Computed values

crystal & system & method & remark & ⟨Bi–X⟩ bond length [Å] & smallest nearest-neighbor distance around Bi [Å] & effective CN of Bi atoms & maximum deviation of bismuth from its ideal crystallographic position [Å] & ⟨Ti–X⟩ bond length [Å] & smallest nearest-neighbor distance around Ti [Å] \\
\hline
TiO₂ in the rutile structure with Bi on 2 of the Ti sites and 1 O site left vacant in 16 formula units & lowest arrangement found, stress-free, space group Cm & r²SCAN+rVV10 & not checked against measurements; the rutile cell can't hold a distortion that may lower it & 2.202 & 2.119 & 4.9 & 0.22 & 1.950 & 1.744 \\
Bi-doped anatase TiO₂ with 2 Bi substituting for Ti and 1 oxygen vacancy per 8 formula units & lowest arrangement found, stress-free, space group P-1 & r²SCAN+rVV10 & not checked against measurements; the anatase cell is probably only metastable & 2.232 & 2.182 & 4.7 & 0.32 & 1.924 & 1.820 \\